Computed values

Q: What does DFT (r2SCAN) give for an O atom (bonded to 1 In, 1 Ga and 2 Zn; 2.89 Å from the defect) at an O vacancy with one H 3.2 Å away (charge -1; as H on metal; the missing O was bonded to 2 In, 1 Ga and 1 Zn; the metals nearest to the vacant site are Ga at 1.5 Å, In at 1.9 Å, In at 2.1 Å, Ga at 3.7 Å and In at 3.8 Å) in amorphous In-Ga-Zn oxide (In:Ga:Zn = 4:1:1) (remark: such values missed their lab check; a learned potential made the glass; it may ionize in a larger cell; metals trap two of the electrons, and in HSE06 such forms are almost never as stable as charge +1; includes a lasting rearrangement of the glass)?
A: The electric quadrupole coupling constant C_Q of the O-17 nucleus is -2.62 MHz and the quadrupole asymmetry parameter η is 0.85.

Q: What does DLPNO-CCSD(T)/CBS//B3LYP-D4 plus ωB97M-V/SMD solvation give for the oxidation of the silicon model compound SiH(SiH3)(OH)–H at the Si–H bond with HO2⁻ in water (with 3 extra water molecules treated explicitly, 1 mol L⁻¹ etchant, oxidation via a multistep mechanism) (remark: this method missed its lab check; the change with temperature is unreliable)?
A: The log10(k_Eyring/s⁻¹) per bond at 80 °C with 1 mol/L etchant is 5.5.

Q: What does r²SCAN with HSE06 band edges give for Li substituting for In (Li_In) in cubic ordered In0.25Al0.75As (P-43m) (ordered alloy) (remark: not converged with the cell's size)?
A: The (-/2-) level relative to the valence band maximum is 0.61 eV and the (-/2-) level's depth below the conduction band minimum is 1.54 eV.

Task: estimate the HSE06-D3(BJ)//r²SCAN+rVV10 result for the etch step (*C)2(*CH)CH + OH(g) → (*C)2(*CH)C• + H2O(g) (OH• taking H) on 2×1 dimer-reconstructed diamond(100) surface, one H per dimer atom (1.01 nm² surface cell) (remark: this method missed its lab check on barriers; no saddle was found; semilocal DFT tends to lower or remove radicals' barriers; the barrier from the intact adsorbed state is unknown).
Answer: largest cumulative energy rise from any state to a later one on the reaction and desorption pathway 0.31 eV

Q: What does r²SCAN+rVV10 give for the reaction H2S(g) → SH* + H* (dissociative adsorption; SH goes to the Al atom and H to the Sb atom) at two bonded surface atoms (bare Al and bare Sb) on clean AlSb(110) surface (1.61 nm² surface cell)?
A: The Bader partial charge of the reacting antimony atom at the transition state is -1.09 e, the Bader partial charge of the reacting aluminum atom at the transition state is 1.90 e, the Bader partial charge of the reacting sulfur atom at the transition state is -0.57 e and the Bader partial charge of the reacting hydrogen atom at the transition state is -0.23 e.

Task: estimate the G0W0@ωB97X-D3(BJ)//ωB97X-D3(BJ) result for gaseous RhCp(CO)(PH3) (name: carbonyl(cyclopentadienyl)(phosphine)rhodium) (remark: not checked against measurements).
Answer: BE of occupied level 1 (levels counted from the highest, degeneracies grouped) 6.9 eV, BE of occupied level 2 (levels counted from the highest, degeneracies grouped) 7.8 eV, BE of occupied level 3 (levels counted from the highest, degeneracies grouped) 8.8 eV, BE of occupied level 4 (levels counted from the highest, degeneracies grouped) 9.0 eV, BE of occupied level 5 (levels counted from the highest, degeneracies grouped) 9.5 eV and BE of occupied level 6 (levels counted from the highest, degeneracies grouped) 10.0 eV

Q: What does r²SCAN with half a core hole give for an O atom (neighbours Zn at 1.90 Å (which has 5 O), Zn at 1.90 Å (4 O), Zn at 1.94 Å (4 O)) in amorphous oxide with a metal composition of In:Ga:Zn = 1:1:4 (defect-free, melt-quenched sample 5, broadened by 1 eV, energy scale aligned to the experimental peak of ZnO) (remark: such values missed their lab check; a learned potential made the glass)?
A: The oxygen K-edge photoabsorption onset (defined by σ reaching 0.25 Mb) is 531.63 eV, the O K-edge XAS centroid (528–548 eV) is 538.84 eV, the 1st peak energy in O K-XANES (of 2 peaks) is 535.3 eV and the O K-edge photoabsorption peak location (no. 2 of 2) is 544.0 eV.

Task: estimate the RPBE//rev-vdW-DF2 result for SiHCH2CHCH2(ads) → CH2CHCH2(ads) + SiH(ads) on NiSi(010) (Ni–Si termination, axis order b < a < c) (remark: not checked against measurements).
Answer: ΔE_rxn (species adsorbed separately) 0.02 eV